Calculated properties

DFT-PBE predicts that the (001) surface of rock-salt TaC (space group Fm-3m) (4.5 Å film) (remark: doubtful: it includes the strain energy of another functional's geometry) has a surface energy of 1.68 J/m^2. Measurements on TaC (phase not stated) find a mean surface energy of 1.29 J/m² (1373 K).
PET-MAD-S 1.6 (machine-learned potential) gives an orthorhombic CHfN2Ti2(010) slab (space group #71) (6.6 Å film) a surface energy of 1.59 J/m^2.
DFT-PBEsol gives rhombohedral HfNa8O6 (space group #148) a mean atomic volume of 12.8 Å3/atom.
DFT-PBEsol gives a neutral Zn vacancy in MgCd2ZnS4 (space group P3m1) (32-atom cell) an average outward relaxation of the first-neighbor shell around the defect of 0.013 Å and a max. displacement of host atoms of 0.274 Å.
SevenNet-l3i5 (machine-learned potential) predicts that monoclinic As5Ga2In4P (space group #8) has a formation enthalpy of -0.27 eV/atom.
HSE06@PBE gives orthorhombic NbO5Ta (space group #26) a calculated widest gap in the density of states around EF of 4.581 eV and a calculated electronic gap between occupied and empty levels of 4.581 eV.
PET-OMAD-S (machine-learned potential) predicts that In2Al3P2As3 (space group R3m) has an arithmetic mean of the Voigt and Reuss shear moduli of 32.36 GPa, a VRH Young's modulus of 83.52 GPa, an elastic tensor component C11 of 115.5 GPa, an elastic tensor component C12 of 45.45 GPa, an elastic tensor component C13 of 37.04 GPa and an elastic tensor component C33 of 128.7 GPa.
PBE+D3(BJ) gives ZnCdO2 (space group P4/mmm) (remark: doubtful: it includes the strain energy of another functional's geometry) an alloy formation enthalpy from the Fm-3m parent compounds CdO and ZnO of 104.8 meV per atom.